At the HSE06 hybrid DFT level, H_O in m-zirconium(IV) oxide (O_3c site, charge state q = -1) shows an on-site force constant of H along the softest direction of 1.2 eV/Å², an on-site IFC of H (intermediate axis) of 4.8 eV/Å² and an on-site force constant of H along the stiffest direction of 7.6 eV/Å².
According to HSE06 hybrid DFT, H on P's site in zinc-blende BP (F-43m) (charge +2, H relaxed off the site) (remark: from a small supercell, whose images affect the defect strongly) has an on-site force constant of H along the softest direction of 2.3 eV/Å², an on-site IFC of H (intermediate axis) of 2.3 eV/Å² and an on-site force constant of H along the stiffest direction of 15.8 eV/Å².